transition-state theory on rev-vdW-DF2//r2SCAN+rVV10 gives the reaction [C6H6N]H* + Ru(EtCp)2 → [C6H6N]Ru(EtCp)* + EtCpH (Ru(EtCp)2 = bis(ethylcyclopentadienyl)ruthenium) at a full inhibitor layer of aniline (bound by aniline → aniline*; 3.3 per nm²) on a-HfO2 surface covered with fluorine at 6.7 atoms/nm² (cell footprint 1.19 nm², gas pressure set to 10 Pa) (remark: not checked against measurements; a higher saddle may lie on the way; a spectator ligand has slipped on or left its metal; one patch of a glass that a learned potential made; the slab has a lower form; with estimated vibrations) an Arrhenius activation energy referenced to the adsorbed state at 250 °C of 4.23 eV, a log10 of the forward rate constant from the adsorbed state (s⁻¹) at 250 °C of -27.4, a log10(k_rev/s⁻¹) at 250 °C of 5.6 and a log10 of the reaction probability at 250 °C of -39.5.

transition-state theory on r2SCAN+rVV10 gives the reaction RuO4 → RuO3* + O* at a full inhibitor layer of butanoic acid (bound by nPrCOOH → C4H7O2* + ½ H2; 6.3 per nm²), less one molecule per cell, on bare Ru(0001) slab (cell footprint 1.57 nm², gas pressure set to 10 Pa) (remark: not checked against measurements; from a constrained structure, not a true saddle; the adsorbed precursor is ionized, so this holds only at about one per cell; the inhibitors move aside, over an unknown barrier; the rate leaves out the wait in a deeper state, so may be far too fast; the top may be a constrained point on the way into the layer; with estimated vibrations) an Arrhenius activation energy referenced to the adsorbed state at 250 °C of 0.59 eV, a log10 of the first-order pre-exponential factor for reaction of the adsorbed species in s⁻¹ at 250 °C of 12.1 and a log10 of the forward rate constant from the adsorbed state (s⁻¹) at 250 °C of 6.4.